Simulation summary

We ran rev-vdW-DF2 on the band of the O-H stretch of weakly hydrogen-bonded OH bonded to Hf and Si (mixed with the O-H stretch of hydrogen-bonded OH bonded to Si; one mode per cell) at the reacting site after the step O-HfCl3* + Me2NNH2 → O-HfCl2(NHNMe2)* + HCl (earlier: HfCl4 binds at O-H and loses Cl as HCl) on α-cristobalite SiO2(101) surface with 4.9 single silanol groups per nm² (cell area 1.6 nm²) (remark: not checked against measurements; the product may have lower forms) and found that its out-of-plane IR intensity per cell is 1.0 km/mol.

We ran rev-vdW-DF2 on SiH3(NMe2) adsorbed on bare ZrN(100) (coverage 0.73 per nm², intact) (remark: the same calculation in r2SCAN+rVV10 missed its lab check) and found that its E_ads (negative for stable adsorption) is -1.88 eV.

When phosphorus at the coincidence-lattice interface of molybdenum (110) with the nitrogen-terminated (0001) face of WC-type TaN (solute coverage 1 atom per 1.05 nm², 15:14 coincidence cell, 0.4° rotation, TaN strained 1.4% and -0.7%) is calculated with DFT-r2SCAN (remark: not checked against measurements; an idealized interface, with no sites tried inside the TaN), the E_seg at the most favorable segregation site, relative to a substitutional site in bulk Mo (negative if bound) is -0.58 eV.

We ran CCSD(T)//ωB97X-D3(BJ) on the gas-phase dissociation GeMe3(OSiH3) → GeMe2(OSiH3) + CH3 (remark: not checked against measurements) and found that its dissociation energy at 0 K is 3.49 eV.

When a free-standing 0.42 nm thick (110) film of Al3Zr [I4/mmm] (D023 structure, 3 atomic layers, both faces Al-terminated) is calculated with PBEsol on rescaled r2SCAN geometries (remark: partly reconstructed from the ideal cut), the N(EF) is 0.371 states/(eV atom).

When the band of the bend of CH bonded to two C, Pt and Ru (mixed with the C-C stretch of CH bonded to two C, Pt and Ru; the 5th highest in wavenumber of 8 such; 2 modes per cell) at the reacting site after the step Pt(MeCp)Me3 → C9H15Pt* + H* (Pt(MeCp)Me3 dissociates at a C-H bond of the ring's methyl) on bare ruthenium (0001) substrate (cell area 1.0 nm²) is calculated with DFT-PBEsol (remark: not checked against measurements; the product may have lower forms), the out-of-plane IR intensity per cell is 2.5 km/mol.

When the Ag–Ga complex (Ag_Zn–Ga_Zn) in wurtzite zinc monoxide [#186] (charge +1, spin 1/2, about C1 symmetry, nucleus: Ga with 4 O at 1.83 to 1.87 Å, part of the defect, 3.53 Å from the atom with the most spin) is calculated with PBEsol on HSE06 geometries, the ⁶⁹Ga quadrupole coupling constant is -11.0 MHz and the spin density integrated over the atom's Voronoi cell is 0.000 electrons.

We ran DFT-HSE06 on the Fe–In complex (Fe_Ga–In_Ga) in monoclinic gallia (charge +1, spin 2, on the Ga site with 6 O at a mean 2.00 Å and the Ga site with 6 O at a mean 2.00 Å, about C1 symmetry, nucleus: O with 2 Ga at 1.84 Å and 1 Fe at 1.97 Å, 1.97 Å from the atom with the most spin) (remark: the ground state is unsure) and found that its ¹⁷O HFC principal value Aii (lowest in magnitude) is -19.0 MHz, its principal component of A(¹⁷O) with the second-largest magnitude is -23.4 MHz, its ¹⁷O principal hyperfine coupling constant (largest in magnitude) is -30.4 MHz and its core-polarization contribution to the ¹⁷O isotropic hyperfine coupling constant is 4.51 MHz.

When a Ga atom (bonded to 3 O at 1.88 to 2.10 Å and 1 Zn at 2.46 Å; 1.4 Å from the defect's centre; 2.7 Å into the amorphous InGaZnO4 from the interface) at an O vacancy (charge 0; 3.9 Å into the amorphous InGaZnO4 from the interface) in a stack of non-crystalline Al2O3 layer over a non-crystalline InGaZnO4 underlayer is calculated with HSE06 ΔSCF (remark: atoms' shifts narrowly missed their lab check; one small model of the interface; includes a wider rearrangement of the stack), the Ga 2p XPS peak shift toward higher binding energy from the average position inside the amorphous InGaZnO4 before the defect is introduced is -1.20 eV.

When HI* → H* + I* on F-precovered Ir(111) (13.6 F/nm²) (surface cell area 1.03 nm²) is calculated with harmonic transition-state theory on optB88-vdW//rev-vdW-DF2 (remark: the same calculation in rev-vdW-DF2 missed its lab check on clean surfaces' barriers), the log10 of the reverse rate coefficient in s⁻¹ per surface site at 300 °C, for unit coverages of the reacting species is 7.1.

We ran DFT-PBEsol on Er-doped polar orthorhombic ZrO2 (Pca2₁) with Er on 6.25% of cation sites and charge-compensating vacancies on 1.56% of O sites ((111) layer, -2% biaxial strain, one quasi-random Zr30Er2O63 structure, lowest polarization-inversion path found with no constraint on the path, 32 formula units) (remark: not checked against measurements) and found that its polarisation switching barrier is 21.9 meV per formula unit.

We ran optB88-vdW//rev-vdW-DF2 on the reaction cyclo[CH(SiI)CHCHCHCH]* → (Cp)* + SiI* on Mo/Si-terminated tetragonal MoSi2(110) (remark: the same calculation in rev-vdW-DF2 missed its lab check; the saddle has no imaginary mode on a rigid slab; the barrier may be too low, as DFT didn't follow the whole path; a much lower path may exist) and found that its Ea from the adsorbed reactant is 1.13 eV.

We ran LAK ΔSCF on r2SCAN geometries on the nearest metal to an H on metal at interstitial H (charge -1) in In-Ga-Zn oxide (amorphous, 3:2:1 metal atomic ratio) (remark: not checked against measurements; a learned potential made the glass; without the cell's charged background, about 0.2 eV higher per unit of positive charge; some sites include a lasting rearrangement of the glass; most sites probably have a lower form) and found that its average Ga 2p chemical shift at 9 gallium sites from the mean gallium binding energy in the defect-free film is -0.19 eV, its minimum Ga 2p core-level shift (CLS) across 9 Ga sites, referenced to the mean Ga binding energy in the defect-free film is -0.39 eV, its maximum ΔEB(Ga 2p) over 9 Ga-occupied sites, referenced to the mean for Ga in the defect-free film is 0.08 eV, its mean core-level binding-energy shift ΔEB of Ga 2p (3 sites bonded to 3 O and 1 H, zero at the Ga average of the defect-free film) is -0.09 eV, its mean core-level binding-energy shift ΔEB of Ga 2p (4 sites bonded to 4 O and 1 H, zero at the Ga average of the defect-free film) is -0.19 eV and its average Zn 2p chemical shift at 7 zinc sites from the mean zinc binding energy in the defect-free film is -0.15 eV.

When an O atom (bonded to 3 In and 1 Zn; 3.16 Å from the defect) at an O vacancy holding one H (charge -1; as H on metal; the missing O was bonded to 2 In and 1 Zn; nearest metals In at 1.4 Å, In at 2.0 Å, Zn at 3.1 Å, Zn at 3.2 Å and In at 3.7 Å) in amorphous In-Zn oxide (In:Zn = 2:1) is calculated with HSE06 on r2SCAN geometries (remark: such values missed their lab check; a learned potential made the glass; metals trap two of the electrons, and in HSE06 such forms are almost never as stable as charge +1; includes a lasting rearrangement of the glass), the ¹⁷O C_Q is 2.40 MHz.

We ran LAK on r2SCAN geometries on a Zn atom (bonded to 3 O; to 4 O without the defect; 2.24 Å from the defect) at an O vacancy (charge 0; the missing O was bonded to 1 Ga and 2 Zn; nearest metals Ga at 1.5 Å, Zn at 1.7 Å, Zn at 2.2 Å, Zn at 3.1 Å and Zn at 3.2 Å) in In-Ga-Zn oxide (amorphous, 1:1:4 metal atomic ratio) (remark: such values missed their lab check; a learned potential made the glass) and found that its ⁶⁷Zn NMR quadrupolar coupling parameter C_Q is 40.3 MHz.

When an O atom (bonded to 2 Ga and 1 Zn; 3.14 Å from the defect) at an O vacancy (charge +2; the missing O was bonded to 3 Ga; nearest metals Ga at 1.5 Å, Ga at 2.0 Å, Ga at 2.8 Å, Ga at 3.0 Å and Ga at 3.4 Å) in a-GaZnO (Ga:Zn = 5:1) is calculated with DFT-r2SCAN (remark: such values missed their lab check; a learned potential made the glass), the ¹⁷O C_Q is 4.18 MHz and the electric field gradient asymmetry parameter is 0.17.

When the gas-phase protonolysis ZnCl2 + (CH3)3CNH2 → Zn((CH3)3CNH)Cl + HCl is calculated with ωB97X-D3(BJ), the distance between the newly bonded Zn and N atoms in the first product is 1.80 Å, the Mayer bond order of the new Zn-N bond in the first product is 1.06, the q_Hirshfeld(Zn) in product 1 is 0.52 e, the interatomic distance R(H-Cl) of the newly created bond in the second product is 1.28 Å and the second-product Mayer bond order for the newly created H–Cl bond is 0.99.

When an O atom (bonded to 2 Ga and 2 Zn; 2.64 Å from the defect) at an O vacancy holding one H (charge +1; as H on metal; the missing O was bonded to 1 In, 1 Ga and 2 Zn; nearest metals Zn at 1.9 Å, Zn at 1.9 Å, In at 2.2 Å, Ga at 2.5 Å and Ga at 3.6 Å) in In-Ga-Zn oxide (amorphous, 1:4:1 metal atomic ratio) is calculated with LAK on r2SCAN geometries (remark: such values missed their lab check; a learned potential made the glass), the ¹⁷O C_Q is 4.16 MHz.

When Tc on the Al site in wurtzite aluminium nitride [#186] (charge +2, spin 1, about C3v symmetry, nucleus: N with 4 Al at 1.87 to 1.90 Å, 3.7 Å from the atom with the most spin, mean of 6 alike) is calculated with DFT-HSE06, the a_iso(¹⁴N) is 0.41 MHz, the axial part b of the ¹⁴N hyperfine interaction (A∥ = a_iso + 2b) is 0.14 MHz, the e²Qq/h (¹⁴N) is 0.05 MHz, the spin density integrated over the atom's Voronoi cell is 0.004 electrons and the net p-electron spin within the atom's projector augmented-wave sphere is 0.002 electrons.

We ran r2SCAN on PBEsol geometries on random substitution of copper by sulfur in cubic copper (Cu) [#225] (defect-to-lattice-site ratio 5.8:100) and found that its approximate relative contribution of copper to the PDOS at EF is 95 % and its approximate relative contribution of sulfur to the PDOS at EF is 5 %.

We ran DFT-r2SCAN on an interstitial N2 molecule in amorphous In-Ga-Zn oxide (In:Ga:Zn = 2:1:2) (mean over sites beside voids) (remark: a learned potential made the glass; not checked against measurements; a lower hop is often missed; one hop doesn't show how mobile it is) and found that its lowest single-jump migration energy Em of N2 (charge 0) is 1.29 eV.

When the third transition state in the aqueous cleavage of the Si-N bond of Si(NH2)(OH)2-NH2 (a cluster model of silicon nitride) by F⁻ with NH4⁺ (3 further explicit waters, etchant at 1 mol/L, its parts already together, associative path; at this point: Si-N breaks) is calculated with ωB97M-V/SMD//B3LYP-D4, the Wiberg index of the scissile Si–N bond to the leaving group is 0.16, the central Si atomic charge (IAO) is 1.90 e and the IAO atomic charge on the departing N atom is -0.83 e.

We ran HSE06 ΔSCF on r2SCAN+rVV10 geometries on an S atom (in C2H5S; bonded to C, and to Hf of the surface) of reacted EtSH (split into C2H5S (on Hf) and H (on O)) on bare a-HfO2 surface (at a coverage of 0.84/nm²) (remark: not checked against measurements; one small patch, and a learned potential made the glass; other products may be lower) and found that its S 2p3/2 binding energy shift vs. S bound to H and C in gaseous EtSH is -2.74 eV.

When gaseous SiMe3(CF3) (name: trimethyl(trifluoromethyl)silane) is calculated with binary-encounter-Bethe (BEB) theory on Hartree-Fock orbitals with an ωB97M-V threshold (remark: not checked against measurements), the electron-impact ionisation rate coefficient for Maxwellian electrons at kT = 2 eV is 1.2e-16 m³/s, the electron-impact ionisation rate coefficient for Maxwellian electrons at kT = 3 eV is 1.4e-15 m³/s and the electron-impact ionisation rate coefficient for Maxwellian electrons at kT = 5 eV is 1.2e-14 m³/s.

We ran transition-state theory on r2SCAN+rVV10 on the reaction Ge-Ge + H2 → Ge-H + H-Ge of one molecule with one Ge-Ge bond in amorphous GeSe (at one 2.65 Å bond picked for a low transition state, with the attacked Ge bonded to 2 Se and 2 Ge, and the leaving Ge to 2 Se and 2 Ge at angles of 92°, 114° and 116° to the bond) (remark: not checked against measurements; a learned potential made the glass; no tunnelling or back reaction) and found that its common logarithm of the preexponential factor A in s⁻¹ (T = 900 °C, zero-point contribution included) is 12.6.

We ran harmonic transition-state theory on rev-vdW-DF2 on CH2OH* → HCHO* + H* on Rh(100) (remark: this method missed its lab check on barriers) and found that its lg(k_fwd/s⁻¹) at 200 °C is 8.7, its lg(k_fwd/s⁻¹) at 300 °C is 9.4, its lg(k_fwd/s⁻¹) at 400 °C is 10.0 and its log10 of the reverse rate coefficient in s⁻¹ per surface site at 300 °C, for unit coverages of the reacting species is 3.9.

When an O atom (bonded to 2 Ga and 1 Zn; 3.28 Å from the defect) at an O vacancy (charge 0; the missing O was bonded to 1 In, 2 Ga and 1 Zn; nearest metals In at 1.6 Å, Ga at 1.7 Å, Ga at 2.3 Å, Zn at 2.8 Å and Ga at 3.4 Å) in In-Ga-Zn oxide (amorphous, 2:3:1 metal atomic ratio) is calculated with LAK on r2SCAN geometries (remark: such values missed their lab check; a learned potential made the glass), the ¹⁷O C_Q is 5.19 MHz.

When a single B adatom on monolayer 1T-SnS2 is calculated with transition-state theory on HSE06//r2SCAN+rVV10 with r2SCAN+rVV10's prefactor (remark: the same calculation in r2SCAN+rVV10 missed its lab check on barriers; the program warned about an electronic state; may depend on the cell and k-mesh), the rate constant k_hop(25 °C) per path, easiest direction is 3.4e-26 s⁻¹, the rate constant k_hop(100 °C) per path, easiest direction is 2.1e-18 s⁻¹, the rate constant k_hop(250 °C) per path, easiest direction is 1.6e-09 s⁻¹ and the rate constant k_hop(400 °C) per path, easiest direction is 0.00013 s⁻¹.

We ran DFT-HSE06 on N interstitial near the amorphous SiO2/amorphous InGaZnO4 interface (1.8 Å into the amorphous InGaZnO4 from interface 2, bonded to 1 Ga + 2 O at charge +3, bonded to 1 In + 1 O + 1 Si + 1 Zn at charge -1) (remark: one site in one model; the glass itself may hold the carrier; this method missed its lab check) and found that its (+1/0) charge transition level above the VBM of amorphous InGaZnO4 is 1.91 eV, its E_CBM(a-InGaZnO4) − ε(+1/0) is 0.72 eV, its (+1/0) charge transition level above the VBM of amorphous SiO2 is 3.07 eV and its E_CBM(a-SiO2) − ε(+1/0) is 4.40 eV.

When an O atom (bonded to 3 Ga; 3.99 Å from the defect) at an O vacancy (charge +2; the missing O was bonded to 3 Ga; nearest metals Ga at 1.9 Å, Ga at 2.1 Å, Ga at 2.4 Å, Ga at 3.1 Å and In at 3.3 Å) in a-InGaO (In:Ga = 1:2) is calculated with DFT-r2SCAN (remark: not checked against measurements; a learned potential made the glass; without the cell's charged background, about 0.2 eV higher per unit of positive charge; with the core hole its sign may differ), the initial-state O 1s core-level shift (CLS) from the mean O binding energy in the defect-free film is -0.10 eV and the O 1s binding energy shift without final-state effects, relative to the same atom in the absence of the defect is -0.11 eV.

We ran DFT-HSE06 on the C–Si complex (C_O–Si_Zr) in baddeleyite (zirconium oxide) (charge +3, spin 1/2, on the O site with 3 Zr at a mean 2.09 Å, about C1 symmetry, nucleus: C with 2 O at 1.33 to 1.37 Å, 1 Si at 1.85 Å and 1 Zr at 2.73 Å, part of the defect and with the most spin) and found that its ¹³C isotropic hyperfine parameter a_iso is 109 MHz, its ¹³C anisotropic hyperfine parameter b (A∥ = a + 2b) is 52.9 MHz, its spin density integrated over the atom's Voronoi cell is 0.548 electrons, its s-orbital spin population in the atom's PAW sphere is 0.024 electrons and its net p-electron spin within the atom's projector augmented-wave sphere is 0.266 electrons.

When a t-ZrO2 (101) slab in vacuum (P42/nmc, 6 cation layers) (Miller indices for a 3.6 × 3.6 × 5.2 Å cell, 1×2 supercell, unpassivated, 2 Al_Zr + 1 V_O per 91 Å² cell, dopants in the subsurface cation layer) is calculated with r2SCAN+rVV10 (remark: not checked against measurements; includes a move of the O vacancy to the surface), the mean Al ECoN is 4.0, the mean Al bond distance is 1.818 Å, the average atoms-in-molecules (AIM) charge on aluminum is 2.50 e, the Al–Al nearest-neighbour separation is 6.11 Å, the shortest Al–V_O distance is 4.54 Å and the mean per-bond change in bond vector at large distances from the dopants is 0.03 Å.